First-principles data

Formula, Symmetry, Functional, Result
La5Si2B8, "P4/mbm, No. 127", r2SCAN meta-GGA, spectral reflectance R(λ) at 450 nm 39 %; spectral reflectance R(λ) at 550 nm 46 %; spectral reflectance R(λ) at 633 nm 42 %; spectral reflectance R(λ) at 650 nm 42 %
ScAg4Zn5, P4/mmm, r2SCAN meta-GGA, incompressibility K 99.2 GPa
NiTi4(PO4)6, "R-3, No. 148", r2SCAN+U, formation energy per atom -2.74 eV/atom
MgPt7Si2, I4/mmm, r2SCAN meta-GGA, Pt 5d electron count per atom (filled states) 9.1; occupied Pt 5d band center relative to the Fermi level -3.60 eV; Si 3p electron count per atom (filled states) 2.8; occupied Si 3p band center relative to the Fermi level -5.44 eV